bare cubic TaN(100), distorted, reaction BH3 → BH2* + H* (dissociative adsorption), lateral cell area of 1.54 nm² by r2SCAN+rVV10 (remark: its electronic state is in doubt; the ideal slab's distortion is peculiar to this cell) => ΔZPE‡ (transition state minus adsorbed state) -0.10 eV, change in the transition-state energy on including ZPE, versus separated reactants 0.06 eV, ΔZPE_ads before reaction 0.17 eV
clean (110) facet of GaAs, etch step *GaCl2 + HCl(g) → *GaCl2-Cl + H (on 1 As), where Cl is shared with Ga (HCl splitting its H-Cl bond; once the site has reacted with 2 HCl), 1.35 nm² slab model by r2SCAN+rVV10 (remark: the molecule first splits at other atoms) => zero-point correction to the activation barrier (from an intermediate) -0.02 eV, transition-state ZPVE relative to that of the separated reactants -0.04 eV
GaN(101̄0) terminated by Ga–NH₂ and N–H groups (one per surface Ga and N, respectively), reaction N-H* + AlMe3 → N-AlMe2* + CH4 (first ligand exchange), lateral cell size 0.99 nm² by r2SCAN+rVV10 => zero-point correction to the barrier height measured from the adsorbed reactants -0.13 eV, vibrational zero-point contribution to the saddle-point energy relative to the reactants at infinite separation -0.06 eV, ZPE correction to E_ads (before reaction) 0.07 eV, zero-point energy correction to the reaction energy (separated reactants to separated products) -0.03 eV
α-cristobalite SiO2(101) with 4.9 NH2 per nm², etch step (*O)2SiF2 + H2O(g) → (*O)SiF2(OH) + *OH (H2O breaking the Si-O back bond; once the site has reacted with 1 HF), 1.63 nm² cell by r2SCAN+rVV10 (remark: the surface is metastable, as it has a lower form) => ΔZPE‡ (relative to the adsorbed state) -0.07 eV, transition-state ZPVE relative to that of the separated reactants 0.01 eV, ZPE correction to E_ads (before reaction) 0.08 eV, vibrational zero-point correction to the product energy with respect to the infinitely separated reactants 0.11 eV
bare Au(111), etch step CH3F(g) → CH3 (on 1 Au) + F (on 2 Au) (CH3F breaking its C-F bond), 1.16 nm² cell by r2SCAN+rVV10 (remark: a structure isn't fully relaxed) => zero-point energy correction to the activation barrier, relative to the adsorbed state -0.10 eV, difference in zero-point vibrational energy between the transition state and the separated reactants -0.09 eV
chlorinated α-Al₂O₃(0001) with surface densities of 5.1 nm⁻² terminal Cl and 5.1 nm⁻² bridging OH, reaction O-H* + SiH(NMe2)3 → O-SiH(NMe2)2* + HNMe2 (first ligand exchange), lateral cell area of 1.37 nm² by r2SCAN+rVV10 => ΔZPE of the activation barrier (from an intermediate) -0.06 eV, change in the transition-state energy on including ZPE, versus separated reactants -0.01 eV, ΔZPE_ads before reaction 0.00 eV, zero-point energy correction to the reaction energy from the separated reactants to the separated products -0.02 eV
non-crystalline Si₂N₂O with functional groups at areal densities of 1.7 nm⁻² (NH₂), 3.4 nm⁻² (OH) and 3.4 nm⁻² (NH), etch step (*NH)(*O)SiF2 + HCl(g) → (*NH)SiClF2 + *OH (HCl breaking the Si-O back bond; once the site has reacted with 1 HF), the Si atom with initial neighbours F 1.58 Å, F 1.60 Å, O 1.62 Å, N 1.68 Å, cleaving its 1.62 Å bond, 1.18 nm² slab cell by r2SCAN+rVV10 (remark: a proton is already shared or passed in the adsorbed state; one patch of a glass that a learned potential made; one site of one small amorphous model; the saddle covers only a later part of the step; the surface is metastable, as it has a lower form) => ΔZPE‡ (relative to the adsorbed state) -0.14 eV
β-Si₃N₄(0001) with a mixed termination of 6.0 NH₂ nm⁻² and 6.0 NH nm⁻², etch step (*N)SnF3 + HCl(g) → *NH + SnClF3(g) (HCl breaking the last Sn-N back bond; once the site has reacted with 2 HF; Sn in place of the reacting Si atom; the site also has a dative bond to *NH; the site also has a dative bond to *NH2), 1.50 nm² slab model by r2SCAN+rVV10 (remark: a proton is already shared or passed in the adsorbed state; the saddle covers only a later part of the step) => ΔZPE‡ (relative to the adsorbed state) -0.02 eV